TaPtSi [Pnma] by AM05 (remark: doubtful: it includes the strain energy of another functional's geometry) => formation energy from the elements -0.80 eV atom⁻¹
monoclinic Y2Si3 [C2/m, no. 12] by PBEsol => calculated energy band gap 0.00 eV
V2IrC, (11-20) film, about 7 Å thick (on the ordered crystal's own axes), with Co for the outermost Ir by r2SCAN (remark: doubtful) => DOS spin polarization near EF 21.59 %, maximum local spin moment 1.947 μB
orthorhombic CuLuSrSe3 [Cmcm, no. 63], Te_Se (5-fold site), site fraction 1/18 by AM05 => calculated max. energy gap near EF 1.033 eV, calculated energy of the lowest unoccupied state relative to the highest occupied state 1.033 eV